[HSE] zinc-blende SiC, Gd_{Si}, q = -1 (remark: from a small supercell, whose images affect the defect strongly): on-site force constant of Gd (in any direction) = 23.4 eV/Å²